Calculated properties

transition-state theory on HSE06-D3(BJ)//r2SCAN+rVV10 predicts that the reaction Ru(acac)2(CO)2 → Ru(acac)2(CO)* + CO (Ru(acac)2(CO)2 = bis(acetylacetonato)dicarbonylruthenium) on OH-terminated amorphous SiO2 (4.1 OH nm⁻²) (1.45 nm² supercell, gas pressure 10 Pa) (remark: r2SCAN+rVV10 missed its lab check on sticking probabilities; one patch of a glass that a learned potential made; the slab has a lower form; with estimated vibrations) has a log10 of the rate constant of the reaction from the adsorbed state in s⁻¹ (250 °C) of -5.3.
transition-state theory on rev-vdW-DF2//r2SCAN+rVV10 gives the reaction Ru(tmm)(CO)3 → Ru(tmm)(CO)2* + CO (Ru(tmm)(CO)3 = tricarbonyl(trimethylenemethane)ruthenium) at a full inhibitor layer of ethanol (bound by EtOH + OH* → C2H5O* + H2O; 5.4 per nm²) on OH-terminated amorphous Al2O3 (7.2 OH nm⁻²) (1.11 nm² supercell, gas pressure 10 Pa) (remark: not checked against measurements; from a constrained structure, not a true saddle; one patch of a glass that a learned potential made; the slab has a lower form; with estimated vibrations) a log10 of the rate constant of the reaction from the adsorbed state in s⁻¹ (250 °C) of -35.6.
transition-state theory on rev-vdW-DF2//r2SCAN+rVV10 gives the reaction RuO2(μ-O)2* + H2 → RuHO(OH)(μ-O)2* on amorphous Si3N4 with 4.3 NH2 and 4.3 NH per nm², carrying the product of RuO4 → RuO4* (with new covalent bonds) (1.16 nm² supercell, gas pressure 10 Pa) (remark: not checked against measurements; a spin crossing wasn't calculated; its edge-sharing tetrahedra may be unusually reactive; its electronic state is in doubt; one patch of a glass that a learned potential made; the precursor's own reaction is doubtful; the slab has a lower form; with estimated vibrations) a log10 of the rate constant of the reaction from the adsorbed state in s⁻¹ (250 °C) of 1.5.
transition-state theory on HSE06-D3(BJ)//r2SCAN+rVV10 gives the reaction O-H* + HfCp2Me2 → O-Hf(C5H5)Me2* + CpH (HfCp2Me2 = bis(cyclopentadienyl)dimethylhafnium) at a full inhibitor layer of (dimethylamino)trimethylsilane (bound by SiMe3(NMe2) + H* → SiC3H9* + C2H7N; 2.5 per nm²) on OH-terminated amorphous HfO2 (6.7 OH nm⁻²) (1.19 nm² supercell, gas pressure 10 Pa) (remark: not checked against measurements; from a constrained structure, not a true saddle; one patch of a glass that a learned potential made; with estimated vibrations) a log10 of the rate constant of the reaction from the adsorbed state in s⁻¹ (250 °C) of -12.4.
transition-state theory on rev-vdW-DF2//r2SCAN+rVV10 predicts that the reaction Ti(NMe2)4 → Ti(NMe2)3* + NMe2* (Ti(NMe2)4 = tetrakis(dimethylamido)titanium) at a full inhibitor layer of butanethiol (bound by BuSH → C4H9S* + ½ H2; 5.7 per nm²) on bare Ru(0001) (1.57 nm² cell, gas at 10 Pa) (remark: not checked against measurements; a surface atom is drawn up, over an unknown barrier; from a constrained structure, not a true saddle; the top may be a constrained point on the way into the layer; with estimated vibrations) has a log10 of the rate constant of the reaction from the adsorbed state in s⁻¹ (250 °C) of -63.1.